Computed values

Q: What does MACE-MPA-0 (machine-learned potential) give for InZr2Te4 (P2/m)?
A: The lowest ω_opt(Γ) (< 0 if imaginary) is 32.07 cm-1.

Task: estimate the mBJ result for Ag3AsSe3 (R3c) ((0001) in-plane biaxial strain of -0.75%).
Answer: conduction-band effective mass 0.45 m_e

Q: What does SOGGA give for MoNb15 (Cmmm)?
A: The density of states within about 0.4 eV of the Fermi energy is 1.335 states/eV per atom.

Task: estimate the r2SCAN result for La3In3ZrTe8 (R-3m).
Answer: elastic stiffness c44 20.99 GPa, Voigt-Reuss-Hill Poisson ratio ν_VRH 0.209, polycrystalline longitudinal sound velocity 2.948 km/s, transverse elastic wave velocity in the polycrystal 1.788 km/s and Debye temperature from elastic constants 175.2 K

Task: estimate the HSE06 result for orthorhombic perovskite TiBaO3 (+1.5% shear deformation between [010] and [100]) (remark: doubtful).
Answer: directionally averaged hole effective mass (harmonic mean) 1.377 m_e

Task: estimate the WC result for MgZnSeTe (Pmm2).
Answer: computed minimum direct band gap 1.186 eV

Q: What does PET-OMAD-S (machine-learned potential) give for rhombohedral NbKO3 (R3m) ((11-20) in-plane biaxial strain of -3%)?
A: The elastic strain energy is 20.09 meV/atom and the avg. in-plane stress (+ = tension) is -9.364 GPa.

Task: estimate the RPA@PBEsol result for GaMn2Nb (Fm-3m) (moments aligned ferromagnetically) (remark: doubtful: it includes the strain energy of another functional's geometry).
Answer: formation energy from the elements -0.2 eV atom⁻¹